Computed values

MgCd₃Te₄ (magnesium cadmium telluride) [Amm2, #38] was studied in a fit to the RPA's screening (on r2SCAN's bands), where its range-separation parameter μ equals 1.12 Å⁻¹.